When a Nb(110)/Cu(110) junction, fit 4 is calculated with r2SCAN+rVV10, the work of separation is 3.52 J/m², the shortest distance across is 2.49 Å and the contact potential is 0.104 eV.

When an Au(111)/SnNb2O6(11-1) Schottky contact, fit 2 is calculated with r2SCAN+rVV10 with HSE06 band edges (remark: this method failed a lab check: a barrier's change between two metals on one substrate), the electron barrier is 1.30 eV and the hole barrier is 1.18 eV.

We ran HSE06 with r2SCAN's spin-orbit shift on YOBr on BiOBr and found that its calculated lower sheet's gap is 3.08 eV and its calculated upper sheet's gap is 5.89 eV.

We ran r2SCAN+rVV10 on an YGe(001)/Ge2Sb2Te5(0001) junction and found that its shortest distance across is 2.73 Å and its interface dipole is -1.11 eV.

When P63/mmc C(0001) on P-62m SrAs(10-10) is calculated with r2SCAN+rVV10 with HSE06 band edges (remark: this method failed a lab check: a barrier's change between two metals on one substrate), the electron barrier is 0.0643 eV and the hole barrier is 0.507 eV.

We ran r2SCAN+rVV10 on Cu(001) in contact with Ca-terminated CaTiO3(010) (orthorhombic perovskite type) and found that its spacing is 2.25 Å.

When F-43m AlP(110) on Pm-3m Ca3SnO(110) is calculated with r2SCAN+rVV10 with HSE06 band edges, the valence offset (film less substrate) is -2.38 eV and the conduction offset (film less substrate) is -0.360 eV.

We ran r2SCAN+rVV10 on a tetragonal GeO2(110)/InP(110) junction and found that its work of separation is 0.694 J/m², its shortest distance across is 1.70 Å and its interface dipole is 1.70 eV.

We ran r2SCAN+rVV10 with HSE06 band edges on Ba3V2O8(01-12) on top of AlInN2(100) [wurtzite (11-20)] and found that its valence offset (film less substrate) is -2.28 eV and its conduction offset (film less substrate) is 0.551 eV.

We ran HSE06 + spin-orbit coupling on the interface of Cd0.0625Zn0.9375O with ZnO on GaN(0001) (remark: this method failed a lab check: barrier for holes) and found that its hole barrier from the first layer into the second is 0.0235 eV.

When a SrS(100)/La2Zr2O7(110) junction is calculated with r2SCAN+rVV10, the work of separation is 0.484 J/m², the shortest distance across is 2.40 Å and the interface dipole is -0.0879 eV.

We ran r2SCAN on LaSi on InP(001) and found that its interface energy is -0.937 J/m².